First-principles data

1. OH-terminated amorphous SiO₂ (4.1 OH nm⁻²), reaction O-H* + GeCl4 → O-GeCl3* + HCl, 1.45 nm² cell: optB88-vdW//r²SCAN+rVV10 (remark: r2SCAN+rVV10 missed its lab check on barriers; a higher saddle may lie on the way; one patch of a glass that a learned potential made; the slab has a lower form) apparent activation energy relative to the separated reactants 0.35 eV
2. bare Mo(110), reaction Hf(NMe2)4 → C8H23HfN4* + H* (by C-H scission; Hf(NMe2)4 = tetrakis(dimethylamido)hafnium) at a full inhibitor layer of (dimethylamino)trimethylsilane (bound by SiMe3(NMe2) → SiC5H14N* + ½ H2; 2.0 per nm²), 1.54 nm² cell: optB88-vdW//r²SCAN+rVV10 (remark: not checked against measurements; an unconfirmed saddle; the inhibitors move aside, over an unknown barrier) apparent activation energy relative to the separated reactants 0.36 eV, energy barrier with respect to the adsorbed state 1.15 eV, TS energy on the inhibited surface relative to that on the uninhibited surface, each at its best site 3.14 eV
3. OH-terminated amorphous Al₂O₃ (7.2 OH nm⁻²), reaction WF6 → WF5* + F* at a full inhibitor layer of bis(dimethylamino)dimethylsilane (bound by SiMe2(NMe2)2 + H* → SiC4H12N* + C2H7N; 1.8 per nm²), less one molecule per cell,, 1.11 nm² cell: rev-vdW-DF2//r²SCAN+rVV10 (remark: not checked against measurements; one patch of a glass that a learned potential made; other bonds change too; the slab has a lower form; the top may be a constrained point on the way into the layer) apparent activation energy relative to the separated reactants -0.12 eV, TS energy on the inhibited surface relative to that on the uninhibited surface, each at its best site 0.98 eV
4. amorphous Si₃N₄ film surface with NH₂ and NH site densities of 4.3 and 4.3 nm⁻², respectively, reaction [C2H3O2]* + HfI4 → I* + [C2H3O2]HfI3 at a full inhibitor layer of acetic acid (bound by AcOH + NH2* → C2H3O2* + NH3; 4.3 per nm²), 1.16 nm² cell: ωB97M-V//r²SCAN+rVV10 (remark: not checked against measurements; its edge-sharing tetrahedra may be unusually reactive; one patch of a glass that a learned potential made; the slab has a lower form) apparent activation energy relative to the separated reactants 1.23 eV, energy barrier with respect to the adsorbed state 2.92 eV, E(adsorbed products) − E(separated reactants) 0.04 eV, ΔEr for non-interacting reactants going to non-interacting products 0.30 eV
5. clean Ru(0001), reaction NiCp2 → Ni(C5H5)* + C5H5* (NiCp2 = bis(cyclopentadienyl)nickel), 1.01 nm² cell: rev-vdW-DF2//r²SCAN+rVV10 (remark: r2SCAN+rVV10 missed its lab check on barriers; a higher saddle may lie on the way; crowded by its periodic images) apparent activation energy relative to the separated reactants -3.54 eV
6. OH-terminated amorphous HfO₂ (6.7 OH nm⁻²), reaction [C5H13O2Si]* + Hf(NEtMe)4 → NEtMe* + [C5H13O2Si]Hf(NEtMe)3* (Hf(NEtMe)4 = tetrakis(ethylmethylamido)hafnium) at a full inhibitor layer of trimethoxy(propyl)silane (bound by Si(nPr)(OMe)3 + H* → SiC5H13O2* + CH4O; 2.5 per nm²), 1.19 nm² cell: HSE06-D3(BJ)//r²SCAN+rVV10 (remark: not checked against measurements; from a constrained structure, not a true saddle; one patch of a glass that a learned potential made) apparent activation energy relative to the separated reactants 2.06 eV, energy barrier with respect to the adsorbed state 2.86 eV
7. hydrogenated amorphous silicon carbide (SiC:H) with 42% H (modelled as Si40C44H60), reaction Si-Si + HCl → Si-Cl + H-Si of one molecule with one Si-Si bond, mean over 3 typical bonds: PBE0-D3(BJ) on r²SCAN+rVV10 geometries (remark: barely checked against measurements; the glass is a bond-switching model; probably about 0.2 eV too low, to judge by coupled cluster on molecules; many such bonds gave no path) ΔE‡ (relative to the separated gas molecule and glass) 1.65 eV, activation energy relative to the molecule's lowest-energy state next to the bond 1.61 eV
8. clean W(110), reaction [C5H7O2]* + Mo(MeCp)(CO)2(NO) → [C5H7O2]Mo(MeCp)(CO)(NO)* + CO (Mo(MeCp)(CO)2(NO) = dicarbonyl(methylcyclopentadienyl)(nitrosyl)molybdenum) at a full inhibitor layer of acetylacetone (enol) (bound by Hacac → C5H7O2* + ½ H2; 2.7 per nm²), 1.48 nm² cell: r²SCAN+rVV10 (remark: not checked against measurements; a spectator ligand has slipped on or left its metal; an unconfirmed saddle) apparent activation energy relative to the separated reactants 1.76 eV, energy barrier with respect to the adsorbed state 2.39 eV
9. hydroxylated m-ZrO₂(1̄11) with 4.5 bridging OH/nm², reaction [C6H5N]H* + Hf(NMe2)4 → [C6H5N]Hf(NMe2)3* + HNMe2 (Hf(NMe2)4 = tetrakis(dimethylamido)hafnium) at a full inhibitor layer of aniline (bound by aniline + OH* → C6H6N* + H2O; 2.3 per nm²), less one molecule per cell,, 1.33 nm² cell: optB88-vdW//r²SCAN+rVV10 (remark: not checked against measurements; the top may be a constrained point on the way into the layer) apparent activation energy relative to the separated reactants -1.09 eV
10. amorphous SiCN:H with a hydrogen content of 39 at.% (simulation cell Si₃₆N₂₂C₂₈H₅₄), reaction Si-C + H2 → Si-H + H-C of one molecule with one Si-C bond, lowest found in a search over such bonds: r²SCAN+rVV10 (remark: barely checked against measurements; the glass is a bond-switching model; probably about 0.2 eV too low, to judge by coupled cluster on molecules) ΔE‡ (relative to the separated gas molecule and glass) 1.75 eV
11. OH-terminated amorphous TiO₂ (4.1 OH nm⁻²), reaction Ru(tmm)(CO)3 → Ru(tmm)(CO)2* + CO (Ru(tmm)(CO)3 = tricarbonyl(trimethylenemethane)ruthenium) at a full inhibitor layer of trimethoxy(propyl)silane (bound by Si(nPr)(OMe)3 + H* → SiC5H13O2* + CH4O; 2.0 per nm²), less one molecule per cell,, 1.46 nm² cell: r²SCAN+rVV10 (remark: not checked against measurements; an unconfirmed saddle; one patch of a glass that a learned potential made) apparent activation energy relative to the separated reactants 1.25 eV, energy barrier with respect to the adsorbed state 2.06 eV, TS energy on the inhibited surface relative to that on the uninhibited surface, each at its best site 0.27 eV
12. clean Cu(111), reaction HfCp(NMe2)3 → Hf(C5H5)(NMe2)2* + NMe2* (HfCp(NMe2)3 = (cyclopentadienyl)tris(dimethylamido)hafnium) at a full inhibitor layer of benzotriazole (bound by benzotriazole → C6H4N3* + ½ H2; 4.7 per nm²), 1.48 nm² cell: r²SCAN+rVV10 (remark: not checked against measurements; a surface atom is drawn up, over an unknown barrier; from a constrained structure, not a true saddle) apparent activation energy relative to the separated reactants 3.10 eV, energy barrier with respect to the adsorbed state 3.75 eV, TS energy on the inhibited surface relative to that on the uninhibited surface, each at its best site 3.88 eV
13. a-WO₃ surface (4.1 OH nm⁻²) representing the native oxide of tungsten, reaction [C2H3O2]* + Ru(tmm)(CO)3 → [C2H3O2]Ru(tmm)(CO)2* + CO (Ru(tmm)(CO)3 = tricarbonyl(trimethylenemethane)ruthenium) at a full inhibitor layer of acetic acid (bound by AcOH + OH* → C2H3O2* + H2O; 3.4 per nm²), 1.46 nm² cell: r²SCAN+rVV10 (remark: not checked against measurements; an unconfirmed saddle; one patch of a glass that a learned potential made) apparent activation energy relative to the separated reactants 1.23 eV, energy barrier with respect to the adsorbed state 2.01 eV
14. BPSG (Si₂₈B₆P₄O₇₅ model, Si:B:P = 14:3:2), reaction P=O + NH3 → P(NH2)-OH of one molecule with one P=O bond, at one 1.45 Å bond picked as typical, with the attacked P bonded to O at 1.45, O at 1.57, O at 1.57 and O at 1.60 Å, and the double bond's O to 1 P: r²SCAN+rVV10 (remark: barely checked against measurements; the glass is a bond-switching model; probably about 0.2 eV too low, to judge by coupled cluster on molecules) ΔE‡ (relative to the separated gas molecule and glass) 1.43 eV
15. bare C54-phase TiSi₂(001), reaction Mo(CO)6 → Mo(CO)5* + CO* (with further changes of bonds), 1.57 nm² cell: optB88-vdW//r²SCAN+rVV10 (remark: r2SCAN+rVV10 missed its lab check on barriers; other bonds change too; the slab has a lower form) apparent activation energy relative to the separated reactants -2.36 eV
16. Ge(100)-(2×1), with one H on each dimer atom, reaction GeH4 → GeH3* + H*, 1.28 nm² cell: HSE06-D3(BJ)//r²SCAN+rVV10 with a ωB97M-V cluster correction (remark: r2SCAN+rVV10 missed its lab check on barriers) apparent activation energy relative to the separated reactants 1.78 eV
17. PSG with a 1:8 P:Si atomic ratio (modeled as Si₃₂P₄O₇₄), reaction Si-O + HCl → Si-Cl + H-O of one molecule with one Si-O bond, at one 1.63 Å bond picked for a low transition state, with the attacked Si bonded to 4 O, and the leaving O to 2 Si at an angle of 137° to the bond: r²SCAN+rVV10 (remark: barely checked against measurements; the glass is a bond-switching model; probably about 0.2 eV too low, to judge by coupled cluster on molecules; the highest of 2 saddles) ΔE‡ (relative to the separated gas molecule and glass) 0.68 eV, activation energy relative to the molecule's lowest-energy state next to the bond 1.12 eV
18. clean TiN (100) facet, reaction [C4H9S]* + Mo(MeCp)(CO)2(NO) → [C4H9S]Mo(MeCp)(CO)(NO)* + CO (Mo(MeCp)(CO)2(NO) = dicarbonyl(methylcyclopentadienyl)(nitrosyl)molybdenum) at a full inhibitor layer of butanethiol (bound by BuSH → C4H9S* + ½ H2; 5.6 per nm²), less one molecule per cell,, 1.78 nm² cell: optB88-vdW//r²SCAN+rVV10 (remark: not checked against measurements; an unconfirmed saddle; other bonds change too; the reference layer relaxed to a lower form) apparent activation energy relative to the separated reactants 1.62 eV, energy barrier with respect to the adsorbed state 2.37 eV
19. OH-terminated amorphous Ta₂O₅ (4.7 OH nm⁻²), reaction O-[C3H9Si]* + Ru(EtCp)2 → O-Ru(EtCp)* + [C3H9Si]EtCp (Ru(EtCp)2 = bis(ethylcyclopentadienyl)ruthenium) at a full inhibitor layer of (dimethylamino)trimethylsilane (bound by SiMe3(NMe2) + H* → SiC3H9* + C2H7N; 3.9 per nm²), less one molecule per cell,, 1.27 nm² cell: rev-vdW-DF2//r²SCAN+rVV10 (remark: not checked against measurements; a higher saddle may lie on the way; from a constrained structure, not a true saddle; one patch of a glass that a learned potential made; the slab has a lower form) apparent activation energy relative to the separated reactants 2.36 eV